We ran HSE06 hybrid DFT on the S–Mg complex (S_O–Mg_Si) in quartz (silicon(IV) oxide) in #154 (charge +1, spin 1/2, about C1 symmetry, nucleus: O with 2 Si at 1.61 to 1.64 Å, 3.01 Å from the atom with the most spin) (remark: this charge is never the stable one) and found that its ¹⁷O HFC principal value Aii (lowest in magnitude) is -11.8 MHz, its ¹⁷O HFC principal value Aii (second largest in magnitude) is -11.9 MHz, its ¹⁷O HFC principal value Aii (greatest in magnitude) is -18.4 MHz and its core contribution to the ¹⁷O Fermi contact term is 1.26 MHz.
When the recoil ejection of MoCl from the surface of clean Mo(100) surface after addition of 5.1 Cl/nm² (outward normal recoil on the MoCl moiety as a whole, bridging ligands shared with neighbours included, surface coordination 9 Mo-Mo/1 Cl-Mo, Mo 2.12 Å down from the highest atom, 0.79 nm² surface cell, 0 K, 8.187 eV, one trajectory) is calculated with r2SCAN molecular dynamics, the maximum substrate atom displacement at the moment of MoCl escape is 0.27 Å.
We ran ωB97M-V/SMD//B3LYP-D4 on Si–O bond cleavage in Si(CH₂Cl)(CH₃)₂-OSiH₃ (silylated oxide or low-k film cluster model) by HF₂⁻ in aqueous solution (extra explicit waters: 3, etchant: 1 M, mechanism: associative) (remark: this method missed its lab check) and found that its gas-phase electronic energy component of the Gibbs free energy of activation at 25 °C is -27.4 kJ mol⁻¹, its implicit solvation term in ΔG‡ (25 °C) is 44.6 kJ mol⁻¹, its ΔZPE term of the free-energy barrier ΔG‡ at 25 °C is 4.9 kJ mol⁻¹, its thermal enthalpy contribution to ΔG‡ at 25 °C is 0.7 kJ mol⁻¹ and its −TΔS‡ at 25 °C is 52.5 kJ mol⁻¹.
We ran r2SCAN+rVV10 on an MFM capacitor at 0 V (ferroelectric: tetragonal P4mm PbZr₀.₅Ti₀.₅O₃ (001), both electrodes: Ir (001)) (16 cation planes thick, ending in (Zr,Ti)O2 below and PbO above, ordered alloy, fcc Ir strained to fit the film, abrupt single-domain model, at the bottom electrode) (remark: this method missed its lab check; a band edge is near the Fermi level in r2SCAN+rVV10, so carriers may spill into the film; includes any change in the interface's bonding) and found that its switching-induced shift of the electron injection barrier (P away from minus toward the electrode) is 0.98 eV and its λ_eff of the electrode/film interface is 0.054 Å.
When aluminum monophosphide in #216 (pure shear stress on the (111) plane in the [1̄1̄2] direction) is calculated with r2SCAN meta-GGA (remark: past the first instability in r2SCAN), the shear stress based on instantaneous area at a shear strain γ of 28% is 14.4 GPa, the shear stress based on instantaneous area at a shear strain γ of 31.5% is 15.4 GPa, the shear stress based on instantaneous area at a shear strain γ of 32.9% is 15.5 GPa, the shear stress based on instantaneous area at a shear strain γ of 35% is 15.3 GPa and the shear stress based on instantaneous area at a shear strain γ of 38.5% is 13.9 GPa.
We ran HSE06 hybrid DFT on a Co interstitial in zinc-blende SiGe (an ordered alloy, charge 0, spin 3/2, about Td symmetry, nucleus: Si with 4 Ge at 2.40 Å, 9.9 Å from the atom with the most spin, mean of 12 alike) (remark: the isotropic part lacks core polarization) and found that its ²⁹Si principal hyperfine coupling constant (smallest in magnitude) is -1.13 MHz, its ²⁹Si principal hyperfine coupling constant (intermediate in magnitude) is -1.24 MHz and its ²⁹Si A-tensor eigenvalue of greatest magnitude is -1.50 MHz.
We ran ωB97M-V//ωB97X-D3(BJ) on the entrance-channel complex of the gas-phase ScHCl₂ + SiH₄ → ScH₂Cl + SiH₃Cl exchange reaction (spin-zero state) (remark: not checked against measurements) and found that its enthalpy change from the free reactants at 298 K is -34.2 kJ mol⁻¹.
We ran HSE06 (partly with r2SCAN force constants) + T-matrix and Boltzmann transport on Y on Ga's site in ZnInGaO4 in R3m (ordered model, neutral, 1e20 defects/cm³) (remark: the same calculation in r2SCAN missed its lab check; the real, disordered material conducts heat much less well) and found that its average inverse relaxation time for phonon-defect scattering at 1.5 THz is 0.53 ns⁻¹ and its average inverse relaxation time for phonon-defect scattering at 2 THz is 3.6 ns⁻¹.
When the Sn–O complex (Sn_In–O_P) in zinc-blende indium monophosphide (charge 0, C3v symmetry, local vibrational mode: the 2nd highest of 2, in a phonon gap) is calculated with PBEsol at r2SCAN's lattice (remark: its lab check passed, but had no case like this), the harmonic vibrational frequency (64-site supercell, single k-point) is 175 cm^-1.
We ran r2SCAN-D4//ωB97X-D3(BJ) on the homogeneous gas-phase protolytic reaction between HfI₄ and H₂O₂ producing Hf(OOH)I₃ and HI (remark: the same calculation in ωB97M-V missed its lab check on transition metals' reaction enthalpies) and found that its H(products) − H(reactants) at 298 K is -23.3 kJ mol⁻¹.
When a C atom (in a molecule with no bond to the surface; bonded to 2 H and 2 C; one of 2 alike) of intact adsorbed (benzene)(1,3-cyclohexadiene)ruthenium on a-Al₂O₃ with OH coverage of 7.2 nm⁻² (adsorbed at an areal density of 0.90/nm²) is calculated with r2SCAN on r2SCAN+rVV10 geometries (remark: one small patch, and a learned potential made the glass; the surface is metastable, as it has a lower form), the ground-state Bader charge of C is 0.07 e, the Bader charge of C with the core hole (hole charge included) is -1.06 e, the Bader electrons gained by the adsorbate upon core-hole creation (overestimates the charge transfer) is 0.06 and the difference between the highest and lowest initial-state C 1s shifts of like atoms is 0.17 eV.
We ran DFT (PBEsol) on randomly placed Rh atoms on Ti sites in TiSi2 in Fddd (2.9 per 100 lattice sites, or 9% of the Ti sites) and found that its root mean square deviation (RMSD) of atomic positions from the lattice sites is 0.04 Å and its max. principal strain vs. ideal crystal of equal volume, any cell, ±2 % points is 0.4 %.
We ran r2SCAN meta-GGA on As on N's site next to As on N's site in wurtzite GaN in P63mc (net spin 0 μB at charge +2 and 1 μB at charge +1) and found that its mass-weighted displacement ΔQ between charge states +2 and +1 is 3.90 amu^½ Å and its peak atomic displacement for the +2/+1 charge-state pair is 0.25 Å.
We ran DFT (PBEsol) on Ag at the Σ7(321)[1̄11] symmetric tilt GB in fcc Rh (boundary loaded with 1.23 solute atoms per nm²) (remark: the same calculation in r2SCAN missed its lab check) and found that its segregation energy at the most stable site, relative to the most stable site in bulk Rh (negative = bound) is -0.30 eV.
We ran DD-PBE0 on HSE06 geometries on a Pt substitutional on Si in zinc-blende carborundum (3C polytype, charge +1, spin 1/2, about C1 symmetry, nucleus: Si with 4 C at 1.88 to 1.90 Å, 3.15 Å from the atom with the most spin) and found that its Voronoi spin population of the atom is 0.015 electrons.
When one impact of a neutral 25 eV Ar atom on mixed H/Br-terminated Si(111) obtained by exchanging 5.2 H per nm² for Br on the fully H-capped top Si atoms (incident along the surface normal, aim point 0.1 Å from the topmost Si, trajectory 0.11 Å from H (1.5 Å above the top) and 0.10 Å from a top Si, T = 0 K, at peak force on the projectile) is calculated with r2SCAN+rVV10 on r2SCAN geometries (remark: not checked against measurements; one trajectory, not a mean), the potential energy relative to the slab at rest and the projectile at infinity is 7.14 eV.
We ran optB88-vdW//rev-vdW-DF2 on Co(Me-amd)2 adsorbed on Si-terminated CoSi2(111) precovered with 2.7 N(CH3)2 per nm² (1.49 nm² cell, Me-amd: N,N'-dimethylacetamidinate) (remark: the same calculation in rev-vdW-DF2 missed its lab check on clean surfaces; an adsorbed state may be short-lived) and found that its chemisorption or physisorption energy (negative if bound) is -3.19 eV and its change in E_ads with respect to the pristine surface (positive = less strongly bound) is 0.90 eV.
When an O atom (neighbours In at 2.05 Å (which has 5 O), In at 2.11 Å (5 O), In at 2.12 Å (6 O)) in a-In–Ga–Zn–O with cation ratio In:Ga:Zn = 10:1:1 (quenched sample no. 7, free of defects, convolved with a 1 eV broadening function, energies calibrated on the observed peak of ZnO) is calculated with r2SCAN with a full core hole (remark: not checked against measurements; a learned potential made the glass), the oxygen K-edge photoabsorption cross section at peak 1 of 3 is 0.89 Mb, the O K-edge XAS intensity at the top of peak 2 of 3 (as a cross section) is 0.67 Mb and the σ_abs at the 3rd of 3 O K-edge peaks is 0.44 Mb.
We ran ωB97X-D3(BJ) on the exit-channel complex of the gas-phase SiHBr₃ + AlH₃ → SiH₂Br₂ + AlH₂Br ligand exchange (spin-zero state) and found that its d(Al–Br) for the bond formed by the reaction is 2.30 Å and its bond order (Mayer) of the Al–Br bond formed on going from reactants to products is 1.00.
When an O atom (bonded to 2 Ga and 1 Zn; 3.09 Å from the defect) at an O vacancy (charge +2; the missing O was bonded to 1 In and 2 Zn; nearest metals Zn at 2.0 Å, In at 2.0 Å, Zn at 2.1 Å, Ga at 3.5 Å and In at 3.7 Å) in a-In–Ga–Zn–O with cation ratio In:Ga:Zn = 1:2:1 is calculated with r2SCAN meta-GGA (remark: not checked against measurements; a learned potential made the glass; includes a lasting rearrangement of the glass; without the cell's charged background, about 0.2 eV higher per unit of positive charge; with the core hole its sign may differ), the initial-state O 1s core-level binding energy shift relative to the O average in the defect-free film is 1.12 eV and the initial-state O 1s core-level binding energy shift relative to the same atom in the defect-free structure is 0.40 eV.
When a Ga atom (bonded to 4 O; to 5 O without the defect; 2.42 Å from the defect) at an O vacancy (charge +2; the missing O was bonded to 3 In and 1 Ga; nearest metals In at 2.3 Å, In at 2.4 Å, Ga at 2.4 Å, In at 2.5 Å and Ga at 3.7 Å) in a-In–Ga–Zn–O with cation ratio In:Ga:Zn = 3:2:1 is calculated with r2SCAN meta-GGA (remark: such values missed their lab check; a learned potential made the glass), the ⁷¹Ga C_Q is 17.5 MHz and the EFG tensor asymmetry is 0.62.
When H diffusing outward at the W(100) surface (1.2 H nm⁻², initial state: lowest-energy site 2.15–4.3 Å deep, final state: lowest-energy site ≤ 2.15 Å deep) is calculated with r2SCAN+rVV10 on rescaled rev-vdW-DF2 geometries (remark: the same calculation in rev-vdW-DF2 missed its lab check), the zero-point-exclusive overall barrier height is 0.37 eV.
We ran HSE06 ΔSCF on r2SCAN+rVV10 geometries on an S atom (bonded to 2 H, and to Hf of the surface) of intact adsorbed H2S on am-HfO₂ with a surface F concentration of 6.7 at./nm² (adsorbed at an areal density of 0.84/nm²) (remark: not checked against measurements; one small patch, and a learned potential made the glass; the surface is metastable, as it has a lower form) and found that its ΔEB(S 2p3/2) relative to S bound to 2 H in H₂S(g) is 0.29 eV.
When one Sr atom on free-standing monolayer 1H-MoS2 with O in place of one S of the upper face (where it lands from above) is calculated with r2SCAN+rVV10, the q_Bader(Sr) is 1.64 e, the closest Sr–O distance is 2.22 Å, the closest Sr–S distance is 2.92 Å and the closest Sr–Mo distance is 3.50 Å.